DFT results

Compound  Symmetry  Method  Result
Mn$_2$O(PO$_4$)  Pnma, No. 62  r2SCAN+U  energy of formation -2.32 eV/atom
BaAg(SO$_4$)$_2$  C2/m, No. 12  r2SCAN  elastic constant (C11) 44.4 GPa; elastic constant (C12) 21.5 GPa; elastic constant (C13) 21.3 GPa; elastic constant (C22) 126 GPa; elastic constant (C23) 63.3 GPa; elastic constant (C33) 100 GPa